First-principles data

compound; system; theory; remark; bond length W-H [Å]; shortest bond length W-W [Å]; longest bond length W-W [Å]; bond length W-C (to the adsorbate) [Å]; bond length W-Si (to the adsorbate) [Å]
clean (110) surface of tungsten; "surface W atom (bonded to H and 10 W, and to C and Si of the adsorbate; 0.1 Å above the adsorbate-free surface's top heavy atom; one of 2 alike) beside reacted SiMe3Cl (split into C3H9Si (on W) and Cl (on W)), coverage 0.88 per nm²"; r2SCAN+rVV10; other products may be lower; 2.13; 2.71; 3.19; 2.63; 2.74